First-principles data

When the nickel-containing Σ = 3 (112)[1-10] symmetrical tilt boundary in face-centred cubic Rh (taking the place of rhodium atoms, 1.41 solute atoms per square nanometre) is calculated with LDA (remark: the functionals differ on the solute's moment), the Ni impurity moment is 0.00 Bohr magnetons.